{"compound": "GaAlO3", "space_group": "R-3, #148", "system": "(0001)-oriented surface, film 4.4 angstroms in thickness", "method": "DFT-PBE", "CBM depth below vacuum [eV]": 3.01}